Relaxed structures from a DFT study of Si on Hf's site near the interface of amorphous HfO2 on amorphous SiO2

They can include metastable forms and reference structures, such as a clean host or a free molecule. Learned potentials proposed many of the starting structures, and made any amorphous part.

A periodic cell (Hf79O300Si71, charge +1, net moment 1 μB), relaxed in HSE06:
450
Lattice="11 11 0 -11 11 0 0 0 24.3671" pbc="T T T"
Si -3.025 13.362 0.131
O 6.937 14.637 0.092
Hf -3.012 7.299 0.169
Hf -7.641 10.778 0.182
Si 7.94 13.362 0.198
Hf -3.138 18.32 0.222
Si 3.481 11.547 0.284
O 1.231 3.28 0.532
O 1.213 14.273 0.496
O 0.9 19.787 0.711
Hf -6.679 7.591 0.846
O 0.948 8.676 0.782
Hf 4.324 7.209 0.862
O 1.98 11.285 0.904
O -3.928 12.235 0.929
O 6.993 12.252 0.991
O -1.723 13.839 1.024
O -1.742 2.785 1.086
Hf -0.434 4.561 1.124
Hf -0.477 15.659 1.115
O -4.782 8.038 1.214
O 6.153 7.846 1.295
Hf -0.025 10.536 1.343
O -9.257 11.327 1.326
O -2.018 8.642 1.398
Hf -3.714 10.058 1.448
O -2.109 19.696 1.419
O -2.307 5.772 1.491
O -2.348 16.815 1.485
Hf -0.074 21.53 1.497
Hf 7.331 10.149 1.598
O -7.481 9.306 1.804
O -6.93 11.918 1.812
O 4.051 11.976 1.775
O -1.909 11.098 1.93
O 9.042 11.156 2.026
Hf -8.62 13.197 2.018
O 3.312 8.948 2.15
Hf 2.193 13.21 2.091
O 0.622 5.893 2.2
O 0.64 16.852 2.264
O 3.326 6.458 2.398
O 3.446 17.724 2.444
O 0.238 12.333 2.517
O -6.799 14.351 2.54
O 4.134 14.404 2.586
Hf -5.297 12.929 2.705
Hf 5.669 13.026 2.772
O 0.131 1.341 2.925
Hf 1.535 7.712 2.856
O -5.156 10.8 2.908
O 5.771 10.812 2.933
O 0.174 9.293 3.001
Hf -1.729 12.863 3.018
O -3.563 13.983 2.958
O 7.364 14.06 3.013
O 0.145 20.155 3.028
Hf -1.775 1.908 3.138
O -1.163 4.11 3.224
O -1.172 15.122 3.186
Hf 1.598 18.644 3.162
O 1.533 3.481 3.345
Hf -3.049 5.014 3.266
O -3.468 9.172 3.302
Hf -3.103 15.946 3.256
Hf -1.651 8.384 3.391
O 7.506 9.172 3.395
Hf -7.277 10.467 3.436
O 1.441 14.405 3.437
Hf -1.703 19.303 3.426
Hf 3.723 10.463 3.463
O -5.014 16.473 3.648
Hf 4.002 5.059 3.725
O -4.976 5.548 3.663
Hf 4.054 16.178 3.707
O 2.504 12.003 3.832
O -8.402 12.068 3.866
Hf 0.449 5.039 4.273
O -2.62 6.739 4.344
O -0.058 7.163 4.275
O 2.766 8.705 4.276
O -2.781 11.612 4.3
Hf 0.383 15.999 4.313
O -2.662 17.681 4.331
O -8.261 8.773 4.386
O 8.119 11.619 4.367
O -0.088 18.105 4.37
O 2.225 5.942 4.637
O -5.581 12.677 4.643
O 2.198 16.98 4.554
O 5.346 12.675 4.674
Hf -4.35 10.143 4.827
Hf 1.131 1.966 4.935
Hf 6.604 10.143 4.904
O -1.01 2.288 5.15
Hf 1.198 12.984 5.09
O -0.912 13.293 5.065
O -6.348 10.188 5.172
O 4.59 10.158 5.195
O -1.685 9.157 5.31
O -7.145 14.837 5.34
O 3.897 14.906 5.322
O -1.695 20.092 5.326
O -4.855 8.212 5.449
O -3.309 15.429 5.429
O -3.298 4.477 5.467
O 6.12 8.19 5.466
O 4.512 6.257 5.582
O 4.494 17.315 5.561
Hf -4.421 6.275 5.727
O -10.71 11.168 5.662
O 0.346 11.175 5.723
Hf -4.43 17.237 5.706
O 1.235 3.84 5.78
O 1.294 14.899 5.819
O -0.776 5.331 5.947
Hf -1.766 11.316 6.027
O -0.8 16.304 5.992
Hf -1.144 7.312 6.135
Hf 4.11 8.325 6.132
Hf -6.887 8.4 6.116
Hf 9.203 11.345 6.063
Hf -1.147 18.31 6.211
Hf -6.546 13.168 6.333
Hf 4.485 13.261 6.399
Hf -1.832 3.627 6.571
Hf 2.722 5.126 6.574
O -8.58 12.623 6.596
O 2.475 12.668 6.643
Hf -1.855 14.598 6.551
Hf 2.766 16.169 6.589
O -3.684 10.68 6.651
O 7.31 10.656 6.71
O -2.891 6.837 7.061
O 0.466 8.022 7.105
O -2.578 12.829 7.097
O 8.389 12.853 7.135
O -2.924 17.809 7.057
O 0.473 19.061 7.122
Hf 0.84 21.105 7.214
O -8.215 9.713 7.332
O 2.773 9.694 7.305
Hf 0.815 10.055 7.286
O 3.148 6.992 7.434
O 3.15 18.033 7.427
O -6.092 11.542 7.525
O 4.913 11.574 7.518
O -5.073 13.866 7.575
O 5.952 13.907 7.628
O 9.823 10.346 7.753
O -1.196 10.357 7.764
O 3.43 3.664 7.938
O -5.916 8.742 7.874
O 5.074 8.726 7.862
O 3.454 14.702 7.94
O 0.016 3.055 8.006
O 1.25 5.493 8.026
O 0.04 14.049 7.979
O 1.267 16.518 8.018
O -5.131 5.795 8.051
O -5.139 16.768 8.058
Hf -4.205 11.981 8.202
Hf 6.795 11.994 8.243
O -2.153 4.293 8.444
O -2.16 15.273 8.422
Hf 1.842 2.243 8.489
Hf 1.848 13.251 8.552
O -10.092 11.457 8.693
O 0.913 11.47 8.716
Hf 1.677 7.395 8.784
Hf 1.679 18.43 8.782
Hf -3.172 6.051 8.939
Hf -6.956 10.339 8.941
Hf 4.046 10.33 8.92
Hf -3.191 17.036 8.943
Hf -5.873 14.995 9.22
Hf -0.164 15.635 9.22
O -1.188 17.495 9.249
Hf -0.164 4.63 9.257
O -1.188 6.491 9.307
Hf -6.073 7.375 9.323
Hf 4.913 7.357 9.328
Hf 5.142 15.024 9.268
O 0.438 8.945 9.54
O -7.656 12.269 9.493
O 3.36 12.264 9.495
O -7.798 8.481 9.647
O 3.198 8.482 9.629
O -4.881 10.444 9.569
O 6.097 10.436 9.568
O -2.558 12.141 9.618
O 8.438 12.122 9.646
O 0.429 19.939 9.591
Hf -0.912 10.834 9.738
Hf 10.114 10.793 9.733
O -4.049 7.603 9.805
O 6.94 7.599 9.79
O 3.826 5.774 9.918
O 3.849 16.777 9.928
O -5.017 13.205 10.036
O 5.976 13.207 10.066
O -4.085 4.625 10.173
O -4.096 15.616 10.161
O 1.399 3.537 10.274
O 1.397 14.537 10.273
O 1.105 6.282 10.501
O 1.096 17.266 10.475
O -1.92 9.289 10.647
Hf -3.024 13.902 10.591
Hf 7.977 13.891 10.612
O 9.07 9.263 10.65
O -1.159 3.683 10.888
Hf -0.57 7.7 10.904
O -1.154 14.704 10.866
Hf -0.585 18.664 10.894
Hf 7.061 9.346 10.987
Hf -3.936 9.356 10.989
O -6.991 14.632 10.995
O 3.992 14.629 11.009
O -0.166 0.905 11.136
O -0.184 11.938 11.146
O -7.087 10.58 11.246
O -5.864 8.338 11.278
O 5.125 8.324 11.271
O 3.901 10.57 11.252
Hf -6.799 12.663 11.387
Hf 4.193 12.653 11.399
Hf 2.613 16.081 11.442
Hf 2.616 5.058 11.453
Hf 0.288 2.615 11.891
O -1.997 6.673 11.919
Hf 0.277 13.64 11.915
O -2.036 17.62 11.864
Si -6.811 9.305 12.196
Si 4.19 9.293 12.197
O -3.65 10.894 12.151
O 7.336 10.884 12.151
O -8.619 12.892 12.34
O 2.366 12.888 12.348
O -3.133 13.43 12.448
O 7.84 13.42 12.466
O 0.37 7.944 12.584
O 0.369 18.827 12.576
O 5.424 12.541 12.908
O -5.554 12.561 12.893
O 1.039 4.351 12.961
O 3.5 5.883 13.016
O -3.73 8.218 12.984
O 7.27 8.191 12.954
O -8.076 8.707 12.996
O 2.946 8.688 13.025
Si -3.994 12.182 13.05
O 1.005 15.373 12.993
O 3.498 16.921 12.985
Si 6.986 12.164 13.059
Si -2.583 7.083 13.34
Si -2.611 18.021 13.294
O -5.781 9.739 13.403
O 5.233 9.72 13.395
O 0.325 1.926 13.769
Si -9.153 12.438 13.84
Si 1.842 12.412 13.847
O 0.328 12.933 13.79
O 1.924 10.835 13.96
O -9.04 10.866 13.972
Si 0.072 7.631 14.129
Si 6.181 8.646 14.132
O -3.307 16.823 14.112
Si 0.055 18.592 14.13
O -1.348 4.17 14.242
O -3.264 5.888 14.175
Si -4.828 8.678 14.152
O -1.528 7.834 14.318
O -1.552 18.759 14.276
Si 0.246 4.574 14.41
Si 4.34 6.024 14.382
O -5.638 7.322 14.419
O 5.383 7.285 14.388
Si -8.714 9.361 14.353
Si 2.312 9.352 14.377
O -1.353 15.188 14.382
Si 4.323 17.059 14.361
Si 0.249 15.578 14.469
O 0.429 6.155 14.625
O -3.55 11.904 14.575
O 7.42 11.883 14.586
O -5.946 15.585 14.627
O 5.073 15.636 14.582
O 0.44 17.155 14.716
O 2.819 13.087 14.915
O -8.218 13.171 14.905
O 0.944 19.677 14.912
O 1 8.637 14.967
Si -2.577 4.771 15.135
Si -2.639 15.798 15.184
O 7.063 9.346 15.286
O -3.939 9.386 15.3
O -7.636 9.32 15.548
O 3.398 9.359 15.569
O -3.774 3.841 15.734
Si -3.294 10.845 15.744
O 3.443 17.295 15.716
O 0.699 3.904 15.806
O 3.53 6.318 15.77
Si 7.619 10.825 15.766
O -3.798 14.807 15.769
O 0.747 14.879 15.834
Si -5.418 14.873 15.992
Si 5.612 14.944 15.95
O -1.735 10.901 16.213
O 4.982 13.482 16.247
O 9.142 10.913 16.325
O -6.091 13.422 16.299
O -1.829 5.421 16.407
Si -7.653 13.002 16.407
Si 3.453 12.99 16.395
O -2.046 16.621 16.44
O 0.376 12.412 16.84
O 0.225 1.483 16.862
O -7.999 11.519 16.915
Si -7.665 9.959 17.029
O 6.712 11.221 17.033
O 3.228 11.523 16.994
Si 0.843 2.982 17.121
Si 3.362 9.933 17.077
O -4.083 11.274 17.073
Si 0.954 13.928 17.118
Si 4.275 6.204 17.215
O -5.961 15.766 17.244
O 5.051 15.856 17.189
Si 4.139 17.208 17.184
O 2.443 2.93 17.384
O 5.498 7.237 17.446
Si -0.928 11.628 17.428
O 2.554 13.924 17.363
O -5.802 7.396 17.473
Si 9.94 11.713 17.494
O -6.223 9.92 17.654
O 4.742 9.675 17.81
Si -2.125 5.744 17.952
O -3.476 6.557 18.036
O -8.631 9.078 17.972
O 2.302 9.108 17.971
Si -2.05 16.744 18.042
Si 6.128 10.322 18.218
Si -4.822 10.392 18.181
O -1.773 12.776 18.226
O 9.067 12.873 18.245
O 3.176 6.559 18.342
O 3.01 17.46 18.32
O 0.09 3.521 18.462
O -0.914 6.608 18.535
O 0.24 14.431 18.483
O -0.725 17.525 18.522
Si -4.609 7.522 18.555
O -4.03 9.03 18.555
O 7.041 9.039 18.586
O -0.573 10.532 18.568
O -3.283 17.553 18.604
Si 6.479 7.521 18.699
O 10.329 10.688 18.685
O -2.21 15.29 18.703
O -2.356 4.395 18.799
Si 2.558 7.901 19.035
Si -1.24 14.071 19.047
Si 2.581 18.871 19.037
Si -1.378 3.157 19.074
O -5.016 11.29 19.486
O 5.933 11.259 19.496
O 1.185 7.512 19.708
O 1.218 18.64 19.817
Si -0.36 7.222 19.908
Si -0.332 18.267 19.897
O -5.074 7.076 20.045
O 5.798 7.212 20.131
O -7.319 8.36 20.137
Si -1.065 10.207 20.082
O 3.516 8.411 20.243
Si 9.823 10.233 20.157
O -1.164 19.627 20.183
O -1.102 8.61 20.283
O -2.546 10.781 20.353
O 8.341 10.768 20.513
Si -3.94 11.519 20.646
O -1.392 2.908 20.691
Si 6.937 11.534 20.709
O -1.269 13.861 20.666
O -3.749 13.104 20.78
O 7.151 13.118 20.805
Si -6.258 7.542 21.047
O -0.538 6.151 21.11
Si 4.596 7.606 21.132
O -0.066 10.926 21.131
O -0.607 17.263 21.143
O 10.817 10.862 21.274
Si -2.704 2.872 21.648
Si -2.588 13.847 21.609
O 3.929 17.285 21.656
O 3.884 6.293 21.758
O -4.593 10.945 21.993
O 6.183 11.069 22.048
O -3.115 15.323 21.993
O -3.265 4.329 22.055
O -5.578 8.482 22.201
O 5.222 8.588 22.273
O -5.753 15.171 22.4
O 0.946 1.857 22.604
O 2.589 4.034 22.638
Si 0.55 11.159 22.597
O 1.184 12.695 22.614
Si -0.402 6.506 22.685
Si -10.62 11.331 22.697
O 2.512 15.15 22.67
O 5.119 15.207 22.668
Si -0.514 17.715 22.694
O 0.849 18.645 22.708
Si 3.903 5.012 22.762
O 0.949 7.396 22.833
Si 3.814 16.159 22.821
O 1.682 9.986 22.851
Si -4.833 9.709 22.961
Si 5.727 9.912 23.034
O -9.298 10.315 23.017
O -2.424 13.029 23.018
Si -4.328 15.586 23.044
O -1.678 7.341 23.142
O 8.483 13.046 23.056
Si -4.405 4.603 23.183
O -1.785 18.554 23.171
Si 1.98 13.834 23.438
Si 1.959 2.792 23.466
O -4.303 17.104 23.53
Si 1.561 19.726 23.623
O -0.347 5.207 23.665
O -4.358 6.119 23.654
Si 1.663 8.563 23.679
O -0.357 16.456 23.717
O -7.829 8.617 23.808
O -3.493 9.298 23.771
O -0.464 10.982 23.825
O 4.501 10.568 23.939
O 3.183 8.168 23.989
O 6.969 9.544 24.014
O 10.455 11.05 23.962
O 3.31 13.047 24.033
O -7.892 12.818 24.073
O -5.717 10.278 24.21
O 3.813 16.919 24.235
O 4.047 5.507 24.285
O -4.043 14.622 24.341

A periodic cell (Hf79O300Si71), relaxed in HSE06:
450
Lattice="11 11 0 -11 11 0 0 0 24.3671" pbc="T T T"
O -4.02 14.622 0.003
Hf -2.998 7.31 0.145
Si -3.005 13.358 0.127
O 6.943 14.644 0.092
Hf -7.633 10.793 0.194
Si 7.946 13.369 0.208
Hf -3.187 18.346 0.219
Si 3.495 11.562 0.253
O 0.731 8.833 0.414
O 1.248 14.291 0.49
O 1.228 3.294 0.568
O 0.92 19.807 0.742
O 1.975 11.329 0.831
Hf 4.161 7.458 0.875
Hf -6.666 7.606 0.857
O -3.891 12.228 0.941
O 6.991 12.254 0.989
O -1.693 13.831 1.007
O -1.737 2.793 1.093
Hf -0.41 4.623 1.132
Hf -0.465 15.668 1.111
O 6.06 7.957 1.225
O -4.772 8.055 1.217
Hf 0.024 10.511 1.237
O -2.026 8.609 1.399
O -9.243 11.349 1.351
O -2.143 19.689 1.427
O -2.297 5.762 1.457
Hf -3.669 10.044 1.469
O -2.36 16.832 1.498
Hf -0.069 21.561 1.529
Hf 7.302 10.153 1.591
O 4.04 11.992 1.747
O -7.46 9.328 1.803
O -6.905 11.927 1.822
O -1.859 11.069 1.919
O 9.028 11.152 2.03
Hf -8.592 13.216 2.028
O 3.182 8.957 2.121
Hf 2.197 13.191 2.085
O 0.617 5.88 2.277
O 0.658 16.858 2.256
O 3.45 17.736 2.447
O 3.363 6.488 2.463
O 0.272 12.346 2.546
O -6.772 14.359 2.543
O 4.145 14.399 2.597
Hf -5.263 12.926 2.702
Hf 5.651 12.996 2.791
O 0.277 9.18 2.896
O -5.127 10.793 2.909
O 5.731 10.798 2.931
O 0.112 1.309 2.955
Hf -1.692 12.841 2.993
O -3.537 13.986 2.958
O 7.346 14.055 2.998
O 0.132 20.164 3.036
Hf -1.785 1.912 3.137
O -1.179 4.107 3.233
Hf -3.059 5.007 3.218
Hf 1.734 7.673 3.2
O -1.147 15.126 3.173
Hf 1.59 18.655 3.155
O -3.393 9.178 3.319
Hf -3.075 15.944 3.266
O 1.523 3.461 3.365
Hf -1.561 8.364 3.372
O 7.485 9.173 3.396
Hf -7.263 10.478 3.442
O 1.483 14.419 3.438
Hf -1.718 19.312 3.422
Hf 3.658 10.343 3.455
O -4.98 5.559 3.628
Hf 4.048 5.065 3.72
Hf 4.051 16.17 3.698
O -4.983 16.483 3.674
O 2.534 11.976 3.819
O -8.391 12.077 3.874
Hf 0.418 5.019 4.292
O -2.613 6.719 4.311
O -2.758 11.614 4.29
Hf 0.404 15.997 4.31
O -2.651 17.69 4.349
O -0.056 7.148 4.375
O -8.255 8.784 4.377
O 8.119 11.626 4.371
O -0.084 18.104 4.357
O 2.214 5.969 4.631
O 2.676 8.75 4.62
O -5.567 12.682 4.638
O 2.208 16.986 4.558
O 5.409 12.686 4.713
Hf -4.324 10.137 4.815
Hf 1.137 1.968 4.944
Hf 6.593 10.158 4.904
Hf 1.22 12.981 5.06
O -0.894 13.3 5.063
O -1.007 2.303 5.158
O -6.328 10.19 5.169
O 4.604 10.161 5.194
O -1.632 9.146 5.303
O -7.128 14.853 5.343
O 3.913 14.907 5.327
O -1.69 20.1 5.326
O -3.323 4.465 5.447
O -4.844 8.219 5.425
O -3.289 15.433 5.442
O 6.13 8.197 5.497
O 4.505 6.272 5.588
O 4.514 17.316 5.553
Hf -4.402 6.282 5.666
O -10.703 11.171 5.676
O 0.359 11.176 5.68
Hf -4.428 17.25 5.715
O 1.265 3.855 5.789
O 1.307 14.894 5.82
O -0.793 5.313 5.985
Hf -1.747 11.322 6.014
O -0.782 16.305 5.989
Hf -6.876 8.399 6.103
Hf 9.206 11.341 6.063
Hf -1.137 7.314 6.169
Hf 4.109 8.354 6.169
Hf -1.145 18.309 6.198
Hf -6.532 13.175 6.327
Hf 4.505 13.255 6.403
Hf -1.835 14.599 6.549
Hf -1.875 3.627 6.561
Hf 2.744 5.14 6.585
O -3.66 10.675 6.643
O -8.563 12.632 6.597
O 2.485 12.662 6.632
Hf 2.778 16.163 6.586
O 7.311 10.658 6.715
O -2.914 6.823 7.05
O 0.478 8.026 7.136
O -2.563 12.828 7.092
O 8.397 12.842 7.145
O -2.91 17.807 7.064
O 0.477 19.055 7.118
Hf 0.845 10.058 7.231
Hf 0.842 21.098 7.221
O -8.206 9.719 7.319
O 2.787 9.703 7.399
O 3.15 18.036 7.409
O 3.189 6.992 7.486
O -6.075 11.542 7.512
O 4.913 11.582 7.552
O -5.062 13.866 7.574
O 5.967 13.91 7.642
O -1.162 10.348 7.744
O 9.828 10.347 7.759
O 3.441 3.677 7.94
O -5.908 8.736 7.864
O 5.088 8.757 7.919
O 3.461 14.697 7.946
O 0.029 3.054 8.012
O 1.264 5.511 8.03
O 0.051 14.05 7.989
O 1.281 16.511 8.021
O -5.15 5.785 8.094
O -5.128 16.77 8.062
Hf -4.189 11.977 8.193
Hf 6.802 11.988 8.25
O -2.148 15.269 8.426
Hf 1.85 2.248 8.483
O -2.159 4.284 8.45
Hf 1.859 13.245 8.541
O -10.08 11.458 8.694
O 0.924 11.464 8.68
Hf 1.693 7.415 8.805
Hf 1.688 18.423 8.774
Hf -3.181 6.044 8.934
Hf -6.948 10.341 8.925
Hf -3.18 17.033 8.945
Hf 4.053 10.333 8.969
Hf -0.158 4.636 9.24
Hf -5.859 14.995 9.222
Hf -0.151 15.633 9.226
O -1.194 6.494 9.299
Hf -6.067 7.375 9.322
Hf 4.921 7.36 9.342
Hf 5.146 15.029 9.273
O -1.177 17.492 9.25
O -7.642 12.271 9.482
O 3.356 12.275 9.526
O -7.791 8.487 9.635
O 0.441 8.95 9.576
O -4.872 10.441 9.56
O 6.124 10.455 9.597
O -2.545 12.126 9.611
O 0.441 19.937 9.583
O 3.207 8.475 9.687
Hf -0.877 10.812 9.719
Hf 10.124 10.805 9.733
O 8.453 12.128 9.654
O -4.043 7.604 9.805
O 6.954 7.594 9.803
O 3.842 5.769 9.934
O 3.833 16.789 9.931
O -5.005 13.2 10.032
O 5.983 13.213 10.082
O -4.079 4.629 10.189
O -4.083 15.607 10.161
O 1.409 3.547 10.272
O 1.411 14.541 10.28
O 1.106 6.286 10.506
O 1.098 17.268 10.474
O -1.917 9.286 10.644
Hf -3.006 13.89 10.578
Hf 7.987 13.9 10.609
O 9.089 9.271 10.653
O -1.149 3.696 10.884
Hf -0.571 7.692 10.909
O -1.141 14.697 10.871
Hf -0.575 18.665 10.885
Hf 7.08 9.348 10.991
Hf -3.928 9.359 10.981
O -6.982 14.629 10.992
O 4.006 14.645 11.028
O -0.148 0.912 11.139
O -0.155 11.939 11.118
O -7.081 10.583 11.237
O -5.86 8.339 11.279
O 5.147 8.337 11.287
O 3.915 10.581 11.278
Hf 2.626 5.059 11.448
Hf -6.792 12.663 11.377
Hf 4.211 12.669 11.413
Hf 2.615 16.087 11.441
Hf 0.294 2.629 11.882
O -1.996 6.673 11.935
Hf 0.294 13.633 11.91
O -2.031 17.62 11.853
Si -6.81 9.308 12.188
Si 4.205 9.298 12.214
O -3.655 10.888 12.161
O 7.356 10.877 12.171
O -8.61 12.905 12.337
O 2.382 12.895 12.365
O -3.122 13.422 12.438
O 7.864 13.418 12.463
O 0.371 7.956 12.589
O 0.374 18.814 12.572
O 5.448 12.548 12.92
O -5.552 12.569 12.887
O 1.04 4.363 12.959
O 3.512 5.877 13.017
O -3.735 8.22 12.99
O 7.281 8.191 12.955
O -8.087 8.718 12.977
O 2.964 8.686 13.043
Si -3.994 12.186 13.046
O 1.001 15.371 13.003
O 3.498 16.936 12.986
Si 7.01 12.167 13.063
Si -2.607 18.013 13.283
Si -2.582 7.093 13.352
O -5.792 9.742 13.405
O 5.242 9.724 13.418
O 0.331 1.949 13.767
Si -9.15 12.451 13.833
O 0.333 12.922 13.787
Si 1.849 12.41 13.856
O 1.943 10.834 13.973
O -9.057 10.877 13.952
Si 0.073 7.642 14.132
Si 6.198 8.646 14.136
O -3.304 16.812 14.095
Si 0.055 18.589 14.125
O -1.35 4.173 14.244
O -3.261 5.902 14.194
Si -4.831 8.688 14.153
O -1.526 7.851 14.324
Si -8.731 9.372 14.33
O -1.551 18.747 14.271
Si 0.245 4.58 14.406
Si 4.356 6.022 14.38
O -5.643 7.335 14.437
O 5.4 7.282 14.383
Si 2.326 9.35 14.394
O -1.345 15.195 14.421
Si 4.318 17.071 14.363
Si 0.258 15.583 14.48
O 0.421 6.162 14.624
O -3.568 11.923 14.579
O 7.449 11.892 14.59
O -5.934 15.581 14.631
O 5.072 15.65 14.584
O 0.45 17.16 14.726
O 2.817 13.084 14.933
O -8.21 13.167 14.906
O 0.928 19.691 14.898
O 1.009 8.637 14.974
Si -2.575 4.776 15.143
Si -2.639 15.816 15.197
O 7.086 9.347 15.286
O -3.938 9.404 15.295
O -7.658 9.33 15.524
O 3.403 9.358 15.595
O -3.779 3.855 15.744
Si -3.281 10.859 15.737
O 3.42 17.295 15.709
O 0.707 3.915 15.803
O 3.553 6.323 15.77
Si 7.621 10.831 15.77
O -3.787 14.813 15.782
O 0.77 14.888 15.842
Si -5.407 14.873 15.998
Si 5.606 14.956 15.952
O -1.712 10.93 16.168
O 4.988 13.488 16.246
O -6.086 13.425 16.307
O -1.814 5.407 16.416
O 9.132 10.922 16.361
Si -7.651 13.004 16.41
Si 3.463 12.991 16.407
O -2.079 16.683 16.442
O 0.396 12.422 16.836
O 0.22 1.503 16.864
O -8.004 11.524 16.922
Si -7.659 9.963 17.005
O 6.675 11.225 17.008
O 3.253 11.524 17.015
Si 0.845 2.999 17.121
Si 3.365 9.932 17.103
O -4.026 11.274 17.098
Si 0.97 13.936 17.126
Si 4.318 6.221 17.206
O -5.942 15.771 17.25
O 5.022 15.858 17.188
Si 4.097 17.201 17.183
O 2.446 2.938 17.383
O 5.561 7.239 17.402
Si -0.919 11.64 17.403
O 2.568 13.926 17.379
O -5.868 7.403 17.49
Si 9.941 11.738 17.512
O -6.186 9.93 17.552
Si -2.163 5.759 17.945
O 4.737 9.66 17.855
O -3.566 6.492 17.959
O -8.605 9.083 17.966
O 2.293 9.117 17.992
Si -2.049 16.775 18.048
Si 6.128 10.334 18.216
Si -4.809 10.371 18.158
O -1.757 12.785 18.212
O 3.244 6.591 18.343
O 9.069 12.903 18.255
O 2.963 17.447 18.317
O 0.099 3.543 18.463
O -1.029 6.718 18.522
Si -4.639 7.497 18.532
O -4.036 8.994 18.518
O -0.583 10.522 18.524
O 0.25 14.438 18.488
O -0.717 17.547 18.529
O 7.064 9.063 18.567
Si 6.494 7.547 18.69
O 10.347 10.726 18.709
O -2.201 15.301 18.66
O -3.266 17.573 18.663
O -2.342 4.425 18.825
Si 2.554 7.894 19.039
Si -1.239 14.085 19.036
Si 2.584 18.875 19.034
Si -1.366 3.183 19.088
O -5.061 11.239 19.477
O 5.954 11.288 19.483
O 1.173 7.403 19.616
O 1.221 18.675 19.826
Si -0.378 7.234 19.894
Si -0.329 18.294 19.906
O -5.061 7.067 20.039
Si -1.074 10.245 20.049
O 5.759 7.266 20.095
O -7.298 8.36 20.116
Si 9.835 10.264 20.176
O -1.156 19.657 20.189
O 3.456 8.417 20.284
O -1.008 8.662 20.323
O -2.594 10.733 20.267
O 8.35 10.794 20.521
Si -3.96 11.499 20.611
O -1.373 2.921 20.701
Si 6.946 11.563 20.706
O -3.755 13.082 20.721
O -1.302 13.901 20.654
O 7.167 13.147 20.8
Si -6.239 7.554 21.04
O -0.607 6.133 21.061
Si 4.582 7.631 21.138
O -0.164 11.1 21.067
O -0.61 17.295 21.153
O 10.825 10.888 21.299
Si -2.63 13.848 21.582
Si -2.689 2.888 21.658
O 3.912 6.296 21.75
O 3.943 17.311 21.661
O -4.572 10.959 21.987
O 6.177 11.103 22.035
O -3.198 15.305 21.965
O -3.242 4.345 22.067
O -5.557 8.501 22.183
O 5.256 8.609 22.256
Si 0.524 11.297 22.512
O 1.18 12.818 22.528
O -5.815 15.174 22.534
O 0.96 1.884 22.627
Si -0.397 6.537 22.626
O 0.927 7.471 22.586
O 1.655 10.112 22.63
O 2.568 4.097 22.707
Si -10.609 11.358 22.723
O 2.529 15.203 22.673
O 5.136 15.223 22.654
Si -0.53 17.743 22.708
O 0.824 18.685 22.728
Si 3.874 5.092 22.844
Si 3.839 16.185 22.826
Si -4.822 9.726 22.958
Si 5.754 9.932 23.022
O -9.288 10.338 23.039
O -2.46 13.035 22.992
O -1.692 7.337 23.099
O 8.489 13.054 23.061
Si -4.352 15.576 23.079
Si -4.393 4.612 23.186
O -1.81 18.563 23.187
Si 1.594 8.673 23.443
Si 2.006 13.873 23.419
Si 1.959 2.827 23.5
O -4.285 17.096 23.532
Si 1.564 19.745 23.645
O -0.266 5.291 23.673
O -4.361 6.128 23.656
O -0.36 16.476 23.718
O 3.092 8.257 23.815
O -7.827 8.621 23.813
O -3.486 9.312 23.772
O -0.449 11.162 23.778
O 4.535 10.566 23.947
O 7.021 9.577 23.976
O 10.469 11.073 23.987
O 3.337 13.044 23.953
O -7.889 12.851 24.106
O -5.725 10.3 24.183
O 3.846 16.934 24.243
O 3.982 5.689 24.327
